First-principles data

1. W2GaC in P63/mmc, at 3 GPa: r²SCAN min. optical phonon freq. at Γ (imag. as negative) 61.51 cm⁻¹